Simulation summary

Crystal & Space group & Case & Method & Result \\
\hline
Hf3RuCu2 & P4/mmm & - & PBEsol & V/N 16.4 Å3/atom \\
triclinic Ni$_{6}$Pt$_{3}$CuCo$_{4}$ & P1 & - & PBEsol & V/N 11.6 Å3/atom \\
wolframite TaInO$_{4}$ & P2/c & - & HISS & calculated widest band gap in the vicinity of the Fermi level 6.321 eV; calculated HOMO-LUMO gap 6.321 eV \\
monoclinic W$_{2}$ZrHfC$_{4}$ & C2/m & (010)-oriented surface, 6.3 Å film & PET-MAD-S 1.6 (machine-learned potential) & surface energy per unit area 2.97 J/m2 \\